First-principles data

1. barium bismuth oxide (BaBiO3) [Pm-3m]: PBEsol+SOC electronic density of states near the Fermi level (within about 0.2 eV) 0.166 states/eV per atom
2. F2 I1 Na1 Sn1 [P21/m]: TM theoretical minimum direct band gap 3.063 eV
3. Bi2 Cl1 S3 Sc1 Se1 [Cm]: DFT-HSE06 volume per atom 25.4 Å³ per atom
4. Ni4 Ti3 [I4/mmm]: DFT-HSE06 formation energy from the elements -0.32 eV/atom
5. Br2 Ca1 Cl4 K1 Sb1 [C2]: DFT-HSE06 mean bond length between the Ca site and its 6 nearest neighbours 2.799 Å
6. Ni1 Ti2 W3 [C2], at 8 GPa: HSE12s electronic density of states near the Fermi level (within about 0.2 eV) 0.542 states/eV per atom
7. Au1 O2 Sr1 [R-3m]: DFT (LDA) electronic density of states near the Fermi level (within about 0.2 eV) 1.401 states/eV per atom, average Fermi velocity 1.518 10⁵ m/s
8. Co3 Sn2 Ti2 [R3m]: DFT-PBEsol formation energy from the elements -0.47 eV/atom
9. SrBiFeNbO6 [R3], -1.5% biaxial strain in the (0001) plane: PBEsol+DMFT maximum dynamically screened moment of a d shell in the paramagnetic state 3.815 Bohr magnetons, largest equal-time local magnetic moment of any d shell 3.843 Bohr magnetons
10. Zr5In2Cd [I4/mmm]: PET-OMat-S (machine-learned potential) G_VRH 41.49 GPa, isotropic Young's modulus in the Voigt–Reuss–Hill (VRH) scheme 108.1 GPa, second-order elastic constant C11 127.2 GPa, second-order elastic constant C12 74.99 GPa, second-order elastic constant C13 71.49 GPa, second-order elastic constant C33 133.3 GPa
11. Ag [Im-3m], at 2 GPa: PET-OMat-S (machine-learned potential) second-order elastic constant C11 95.46 GPa, second-order elastic constant C12 102.1 GPa, second-order elastic constant C44 56.76 GPa
12. Al2 C1 Sc4 Si1 Zr2 [I4/mmm], -3.6% strain applied along the [100] axis: DFT (LDA) electronic density of states near the Fermi level (within about 0.2 eV) 0.487 states/eV per atom
13. C2 Ga1 Mo4 P1 [P-6m2]: PET-OMat-S (machine-learned potential) volume per atom 13.1 Å³ per atom
14. Ag2 Au1 Sn1 [P3m1]: DFT (LDA) electronic density of states near the Fermi level (within about 0.2 eV) 0.313 states/eV per atom
15. Zr2PdCu [P4/mmm], +1% uniaxial strain along [110]: DFT-PBEsol theoretical energy band gap 0.00 eV
16. Ge1 Mg2 Te4 [I-42m]: DFT-PBEsol volume per atom 34.0 Å³ per atom
17. Hf1 Se4 Ti1 [C2/m]: BEEF-vdW volume per atom 25.9 Å³ per atom
18. C5N4 [R3c], at 3 GPa: GLLB-SC average electron effective mass 1.93 m0
19. Cr1 Hf2 Ni1 [P4/mmm], at the lattice parameters of Hf2CrPt: DFT-HSE06 (remark: doubtful) magnetic moment 0.84 μB per atom
20. Ni2 Pd1 Sn2 [P3m1], +1% isotropic strain within the (0001) plane: MVS theoretical energy band gap 0.00 eV
21. Fe5 Mn2 Ni3 [P2/m]: MACE-MPA-0 (machine-learned potential) bulk modulus K 157 GPa
22. Ge1 N2 O8 Sr1 [C2/m]: DFT-r2SCAN mean bond length between the N site and its 4 nearest neighbours 1.387 Å
23. Co1 Cs2 F1 S1 Se1 [Cm]: DFT-HSE06 a 6.476 Å, cell parameter along the b axis 3.742 Å, unit-cell edge length c 11.52 Å, density 5.411 g/cc, mean nearest-neighbour (NN) spacing 2.664 Å, angle between the a and c axes of the conventional cell 89.95 degrees
24. CsHF2 [P63/mmc]: SevenNet-0 (machine-learned potential) second-order elastic constant C44 0.32 GPa, Poisson's ratio (Hill) 0.438
25. C2 N1 Y6 [C2/m], -1.5% isotropic strain within the (010) plane: SevenNet-l3i5 (machine-learned potential) energy relative to the unstrained structure 4.482 meV/atom, avg. in-plane stress (+ = tension) -2.160 GPa
26. IrPtAg2Al4 [P4mm]: DFT-PBEsol volume per atom 15.0 Å³ per atom
27. HgCd2Te3 [Imm2]: SG4 volume per atom 34.3 Å³ per atom
28. C2 Mo1 Nb1 [P-6]: DFT-HSE06 (remark: doubtful: it includes the strain energy of another functional's geometry) E − E(P-62m ordering) -0.012 meV/atom
29. potassium monouranate (K2UO4) [Cmmm]: DFT-PBEsol εs 7.1
30. molybdenum digermanide (MoGe2) [P6222], at the lattice parameters of TaGe2: PBEsol+DMFT maximum dynamically screened moment of a d shell in the paramagnetic state 0.119 Bohr magnetons, largest equal-time local magnetic moment of any d shell 1.751 Bohr magnetons, m*/m_band 1.097
31. Mn1 Pt2 Ti1 [P4/mmm]: WC volume per atom 14.3 Å³ per atom
32. Al5 Ge1 Ni6 [Cmmm]: DFT-PBEsol density 6.578 g/cc, mean nearest-neighbour (NN) spacing 2.467 Å, a 4.046 Å, cell parameter along the b axis 12.15 Å, unit-cell edge length c 5.747 Å, mean bond length between the Ni site and its 14 nearest neighbours 2.647 Å